Simulation summary

formula	symmetry	system	method	remark	result
FeRh2Ga3	#123	-	PET-OMat-S (machine-learned potential)	-	bulk modulus 177 GPa
V3Pb	#63	-	HISS+SOC	-	density of states within about 0.2 eV of the Fermi level 0.473 states/eV per atom
InAl3P3As	#156	in the GaAl3P3As lattice	DFT (r2SCAN)	-	bulk modulus 103 GPa
Hf3S4SeTe	P3m1	+1.6% biaxial strain in the (0001) plane, other dimensions held	LAK	-	density of states within about 0.2 eV of the Fermi level 0.194 states/eV per atom
SrSb4O6Br2	I4/mmm	+1.5% biaxial strain in the (001) plane, other dimensions held	HISS+SOC	-	calculated smallest direct gap 1.791 eV
C4H4O2	P21	+3% biaxial strain in the (001) plane	DFT-LDA	-	calculated band gap 3.44 eV
KZnAs	#194	in the RbZnAs lattice	DFT (PBEsol)	-	calculated smallest direct gap 0.147 eV
Ba3SrSn2O6	#164	-	hybrid DFT (HSE06)	-	calculated smallest direct gap 3.075 eV
HfTiVSe6	#8	+3% [010] uniaxial strain	PBEsol+DMFT	-	largest lasting moment of a d shell in the paramagnet 1.309 μB; largest instantaneous moment of a d shell 2.081 μB; mass enhancement of the quasiparticles 2.066
Ba4Co2AuZn	#187	in the Ba4Rh2AuZn lattice	DFT (r2SCAN)	-	net moment 0.30 μB per atom
Li8Cu	C2/m	on the lattice of Ag8Cu	DFT (r2SCAN)	-	calculated band gap 0.00 eV
Cd3PbSe4	#221	-	PET-MAD-S 1.6 (machine-learned potential)	-	lowest optical phonon at the zone centre (negative if imaginary) 35.61 cm⁻¹
LaFe2AlO6	P4/mmm	-	WC	doubtful: it includes the strain energy of another functional's geometry	energy of formation -1.76 eV per atom
Hf3Ga2	#127	+1% equibiaxial strain in (001)	DFT (PBEsol)	-	volume 18.7 Å³ per atom
Hf2GaC	#160	under 6 GPa	SCAN+rVV10	doubtful: the average over energy may be far from the value at the Fermi level itself, and can even change the other way	density of states within about 0.2 eV of the Fermi level 0.248 states/eV per atom
sulfur	#15	-	r2SCAN+D3(BJ)	-	mean electron mass 0.79 electron masses
Sn3Ge2Si	#156	+0.75% equibiaxial strain in (0001)	DFT (r2SCAN)	-	lattice constant a 4.330 Å; lattice constant c 21.21 Å; density 5.106 g/cm³; mean distance to the nearest neighbour 2.604 Å; shortest distance from Ge to its first shell of neighbours 2.404 Å; longest distance from Ge to its first shell of neighbours 2.668 Å
NbZrSTe3	#156	in the NbPtSTe3 lattice	rVV10	-	calculated band gap 0.00 eV
Pd3In7	#229	+1.2% [001] uniaxial strain	DFT (r2SCAN)	-	volume 21.7 Å³ per atom
CaB2S4	#87	-	mBEEF	doubtful	hole mass (harmonic mean over directions) 1.105 m_e
Mg2Cd2ZnTe5	#44	-	r2SCAN0	-	calculated band gap 3.14 eV
Sr3RuO6	C2/m	-1.5% uniaxial strain along [100], other dimensions held	WC	-	density of states within about 0.2 eV of the Fermi level 0.479 states/eV per atom; spin polarisation near the Fermi level 92.85 %; largest spin moment on one atom 1.214 μB
Sr2TeI2	#164	-	r2SCAN+rVV10	-	hole mass (harmonic mean over directions) 0.675 m_e; median energy of the optical transitions 6.466 eV
La2Ir3CuGa4	#115	+2% equibiaxial strain in (110)	optB88-vdW	-	density of states within about 0.2 eV of the Fermi level 0.705 states/eV per atom